First-principles data

## triclinic C36H22Br3N10 (P-1)
HISS results
largest spin moment on one atom: 0.122 μB

## triclinic TiAgF6 (P-1)
SCAN results
largest spin moment on one atom: 0.679 μB

## CrWF6 (R-3)
r²SCAN results
remark: doubtful: a missing or small moment may come from starting with too little spin, or none
largest spin moment on one atom: 3.021 μB

## tetragonal RuPt6Ni (P4/mmm), constrained to the RuIr6Ni lattice
SOGGA results
remark: doubtful
largest spin moment on one atom: 0.339 μB

## trigonal TlNiGaF6 (P312)
TPSS results
largest spin moment on one atom: 1.705 μB

## BaVI4 (P2/m)
vdW-DF-cx results
largest spin moment on one atom: 2.820 μB

## rhombohedral CoZrO3 (R-3)
vdW-DF-cx+U results
largest spin moment on one atom: 2.785 μB

## TiRhCoGe (R3m), +1.6% biaxial strain in the (0001) plane, other dimensions held
r²SCAN results
largest spin moment on one atom: 1.604 μB

## rhombohedral Pb2Nd2ZnW2O12 (R-3)
GGA-PBEsol results
largest spin moment on one atom: 2.821 μB

## hexagonal TiNi7 (P-6m2), constrained to the VNi7 lattice
mBEEF results
largest spin moment on one atom: 0.718 μB

## tetragonal NpBr4 (I41/amd)
sX-LDA results
largest spin moment on one atom: 3.494 μB

## monoclinic Li2CrBr4 (C2/m)
HSE results
largest spin moment on one atom: 3.739 μB

## monoclinic FeBi2F8 (C2/m), (001) plane strained biaxially by +1.5%, remaining dimensions unchanged
GGA-PBEsol results
largest spin moment on one atom: 3.436 μB
energy relative to the unstrained cell: 3.452 meV/atom
mean in-plane stress, positive in tension: 2.452 GPa

## rhombohedral MnSn3O8 (R-3m)
HSE results
largest spin moment on one atom: 3.150 μB
median energy of the optical transitions: 7.733 eV

## monoclinic InCoI3 (C2/m)
rev-vdW-DF2 results
largest spin moment on one atom: 2.212 μB

## rhombohedral CrTiF6 (R-3)
HSE results
largest spin moment on one atom: 2.958 μB

## rhombohedral MnO (R3m)
HSE results
remark: not the ground state
largest spin moment on one atom: 4.553 μB
measured: MnO (Fm-3m): ordered moment = 5 μB (for Mn, neutron diffraction)

## cubic MgMnF6 (Fm-3m), uudd state
PBEsol+U results
largest spin moment on one atom: 2.873 μB
energy relative to the parallel start: -1.610 meV per Mn atom

## tetragonal TaMnIr2 (P4/mmm), uud state
r2SCAN+SOC results
largest spin moment on one atom: 3.079 μB
largest orbital moment on one atom, in size: 0.040 μB

## NpSO5, ultrathin sheet, +2.4% in-plane biaxial strain
HSE results
largest spin moment on one atom: 0.787 μB

## tetragonal UPt2Si2 (I4/mmm)
HSE12 results
largest spin moment on one atom: 2.571 μB
measured: UPt2Si2 (P4/nmm): ordered moment = 1.67 μB (for U)

## trigonal Li14Mn2O9 (P-3), (0001)-plane biaxial strain: +3%
HSE results
largest spin moment on one atom: 4.096 μB
energy relative to the unstrained cell: 7.168 meV/atom
mean in-plane stress, positive in tension: 3.955 GPa

## rhombohedral ZnMn2TiO6 (R3)
OFR2 results
largest spin moment on one atom: 4.089 μB

## monoclinic Ba2MnB2O6 (C2/m), ferromagnetic order
r2SCAN+SOC results
largest spin moment on one atom: 4.555 μB
largest orbital moment on one atom, in size: 0.000 μB

## hexagonal LaCmBr3Cl3 (P-6), uniaxial strain ∥ [11-20]: -1.5%
r2SCAN50 results
largest spin moment on one atom: 6.654 μB

## orthorhombic Au2CoGeS4 (Pmn21), ferromagnetic (001) planes stacked antiferromagnetically
r²SCAN results
largest spin moment on one atom: 2.348 μB
energy relative to the ferromagnetic start: 12.51 meV per Co atom

## monoclinic Ba4MgCr5O15 (P2/m)
r²SCAN results
largest spin moment on one atom: 2.150 μB

## MgV2O5 (Cmcm), -2.4% uniaxial strain along [001]
vdW-DF-cx results
largest spin moment on one atom: 0.988 μB

## rhombohedral K2MnGeF6 (R-3), (0001) plane strained biaxially by +2%, remaining dimensions unchanged
GGA-PBEsol results
largest spin moment on one atom: 4.514 μB
energy relative to the unstrained cell: 4.268 meV/atom
mean in-plane stress, positive in tension: 2.683 GPa

## rhombohedral ScTi2FeO6 (R3)
HSE results
remark: doubtful
largest spin moment on one atom: 3.677 μB

## rhombohedral In2RuAlO6 (R-3)
HSE results
largest spin moment on one atom: 0.879 μB

## monoclinic Sr2UCu2S5 (C2/m)
BEEF-vdW results
largest spin moment on one atom: 2.051 μB